Simulation summary

| formula | system | method | remark | energy relative to AcB CbA stacking [meV per unit cell] | interlayer spacing between the facing atomic planes [Å] |
|---|---|---|---|---|---|
| bilayer of SnSSe (S-Sn-Se from the bottom) on SnSSe (Se-Sn-S from the bottom) in AcB BaC stacking | sites lettered from the bottom, anions in capitals | rev-vdW-DF2 | not checked against measurements; sensitive to the choice of valence shells | 70.83 | 3.663 |